Calculated properties

caustic potash (KOH) [P21/c, no. 14] was studied in HSE06, where its optical permittivity ε_opt equals 2.25, its frequency of the softest optical mode at the Brillouin-zone center equals 78 1/cm and its frequency of the highest optical mode at the Γ point (LO–TO splitting included) equals 3729 1/cm. NaCdVO4 [Cmcm, no. 63] was studied in r2SCAN, where its optical permittivity ε_opt equals 3.63, its frequency of the softest optical mode at the Brillouin-zone center equals 59 1/cm, its frequency of the highest optical mode at the Γ point (LO–TO splitting included) equals 960 1/cm, its lowest polar transverse optical phonon frequency ωTO equals 59 1/cm and its birefringence in the static limit equals 2.46. KNO2 [Cm] was studied in r2SCAN, where its optical permittivity ε_opt equals 2.11. La2CI2 [R-3m, no. 166] was studied in r2SCAN, where its optical permittivity ε_opt equals 7.88. post-perovskite CaPtO3 was studied in r2SCAN, where its optical permittivity ε_opt equals 6.39, its minimum optical vibrational frequency equals 107 1/cm and its frequency of the highest optical mode at the Γ point (LO–TO splitting included) equals 694 1/cm. PtSnSe [P213, no. 198] was studied in r2SCAN, where its optical permittivity ε_opt equals 21.84, its frequency of the softest optical mode at the Brillouin-zone center equals 84 1/cm and its frequency of the highest optical mode at the Γ point (LO–TO splitting included) equals 207 1/cm. PdGe2Se4 [P2/m, no. 10] was studied in r2SCAN, where its optical permittivity ε_opt equals 8.89. Within HSE06, BiAl(BO3)2 [C2, no. 5] is found to have an optical permittivity ε_opt of 2.74, a frequency of the softest optical mode at the Brillouin-zone center of 112 1/cm and a frequency of the highest optical mode at the Γ point (LO–TO splitting included) of 1519 1/cm. alpha-zinc diphosphide was studied in r2SCAN, where its optical permittivity ε_opt equals 9.04, its frequency of the softest optical mode at the Brillouin-zone center equals 60 1/cm and its frequency of the highest optical mode at the Γ point (LO–TO splitting included) equals 481 1/cm. monoclinic lanthanum orthoborate was studied in r2SCAN, where its optical permittivity ε_opt equals 3.48, its frequency of the softest optical mode at the Brillouin-zone center equals 86 1/cm and its frequency of the highest optical mode at the Γ point (LO–TO splitting included) equals 1384 1/cm. potassium vanadium trioxide (KVO3) [Pbcm, no. 57] was studied in r2SCAN, where its optical permittivity ε_opt equals 3.15, its minimum optical vibrational frequency equals 43 1/cm, its frequency of the highest optical mode at the Γ point (LO–TO splitting included) equals 1017 1/cm and its width of the range with a negative dielectric constant within the 770–1250 cm⁻¹ window equals 0 1/cm. Within HSE06, LiMgAsO4 [Pnma, no. 62] is found to have an optical permittivity ε_opt of 2.77, a frequency of the softest optical mode at the Brillouin-zone center of 69 1/cm and a frequency of the highest optical mode at the Γ point (LO–TO splitting included) of 941 1/cm.